DFT results

| Crystal | Space group | Functional | Result |
|---|---|---|---|
| La3Pd2Pt7 | R-3m, no. 166 | r2SCAN | V/N 19.3 A^3/atom |
| Ca2CuP | Amm2, no. 38 | r2SCAN | 44 component of the elastic stiffness tensor in Voigt notation 28.5 GPa; 55 component of the elastic stiffness tensor in Voigt notation 44.7 GPa; 66 component of the elastic stiffness tensor in Voigt notation 40.8 GPa |